Simulation summary

Q: What does r2SCAN+rVV10 give for a surface Si atom (bonded to 3 Si; 2.7 Å below the adsorbate-free surface's top heavy atom; one of 2 alike) beside intact adsorbed CH2 on H-covered Si(100)-p(2×1) with all dimers doubly occupied (one H per dimer Si) (surface coverage 0.85 nm⁻²) (remark: at best metastable, as a reacted form is lower; a bond of the surface opens)?
A: The shortest bond length Si-Si is 2.32 Å and the longest bond length Si-Si is 2.33 Å.